DFT results

| crystal | symmetry | case | method | remark | result |
|---|---|---|---|---|---|
| cubic Eu₂AuGe | #225 | applied [001]–[110] shear of +2.25% | PET-OMat-S (machine-learned potential) | - | energy difference ΔE with respect to the unstrained lattice 1.117 meV/atom; σ_shear 0.610 GPa |
| FeSi-type ruthenium monosilicide | #198 | +0.8% [110] uniaxial strain | PBEsol | - | energy difference ΔE with respect to the unstrained lattice 0.763 meV/atom; axial stress under uniaxial loading (tensile positive) 2.367 GPa |
| Co2Ni3Si10 | Immm | +2.4% biaxial strain in the (001) plane, other dimensions held | MACE-MPA-0 (machine-learned potential) | - | energy difference ΔE with respect to the unstrained lattice 17.43 meV/atom; mean biaxial stress (tension positive) 8.057 GPa |
| tetragonal Lu₂WMo | #99 | under biaxial strain of -3% in the (100) plane, other dimensions fixed | r2SCAN | doubtful | energy difference ΔE with respect to the unstrained lattice 30.56 meV/atom |
| orthorhombic SrSn₃Ti₄O₁₂ | #38 | -1.5% [010] uniaxial strain | PET-OMat-S (machine-learned potential) | - | energy difference ΔE with respect to the unstrained lattice 1.186 meV/atom; axial stress under uniaxial loading (tensile positive) -1.751 GPa |
| tetragonal SrCu₂Se₄ | #88 | (001) in-plane biaxial strain of +2.4% | PBEsol | - | energy difference ΔE with respect to the unstrained lattice 2.557 meV/atom; mean biaxial stress (tension positive) 0.894 GPa |
| monoclinic C₆H₈Cl₂N₂Pd | #13 | under biaxial strain of +2% in the (010) plane, other dimensions fixed | rVV10 | - | energy difference ΔE with respect to the unstrained lattice 1.087 meV/atom; mean biaxial stress (tension positive) 0.723 GPa |
| trigonal Hg₃Zn₅S₆Te₂ | #156 | -1% [0001] uniaxial strain | Stillinger-Weber (force field) | - | energy difference ΔE with respect to the unstrained lattice 0.675 meV/atom; axial stress under uniaxial loading (tensile positive) -0.894 GPa |
| ε-tellurium tetraiodide | - | +2.25% [001] uniaxial strain | PET-MAD-S 1.6+D3(BJ) (machine-learned potential) | - | energy difference ΔE with respect to the unstrained lattice 1.025 meV/atom; axial stress under uniaxial loading (tensile positive) 0.335 GPa |
| tetragonal Pd₇PbP₂ | #139 | (001) in-plane biaxial strain of +2.4% | r2SCAN | - | energy difference ΔE with respect to the unstrained lattice 14.71 meV/atom; mean biaxial stress (tension positive) 5.765 GPa |
| tetragonal Sc₆AlSn | #123 | applied [001]–[100] shear of +3% | MACE-MPA-0 (machine-learned potential) | - | energy difference ΔE with respect to the unstrained lattice 3.240 meV/atom; σ_shear 1.530 GPa |
| trigonal ScGaAl₂O₆ | #164 | -3% [0001] uniaxial strain | PET-OMat-S (machine-learned potential) | - | energy difference ΔE with respect to the unstrained lattice 7.487 meV/atom; axial stress under uniaxial loading (tensile positive) -7.743 GPa |
| bcc metallic lead | - | -0.5% [001] uniaxial strain | PET-MAD-S 1.6 (machine-learned potential) | - | energy difference ΔE with respect to the unstrained lattice -0.004 meV/atom; axial stress under uniaxial loading (tensile positive) 0.028 GPa |
| SrIr2In9 | P6/mmm | +2.4% biaxial strain in the (11-20) plane | MACE-MPA-0 (machine-learned potential) | - | energy difference ΔE with respect to the unstrained lattice 4.230 meV/atom; mean biaxial stress (tension positive) 1.095 GPa |
| tetragonal Mg₂GeO₄ (magnesium orthogermanate) | #122 | (001) in-plane biaxial strain of -3% | PBEsol | - | energy difference ΔE with respect to the unstrained lattice 7.683 meV/atom; mean biaxial stress (tension positive) -3.198 GPa |
| triclinic C₁₂H₁₀Cl₂HgN₂O₄ | #2 | (001) in-plane biaxial strain of -4.5% | rVV10 | - | energy difference ΔE with respect to the unstrained lattice 4.094 meV/atom; mean biaxial stress (tension positive) -1.403 GPa |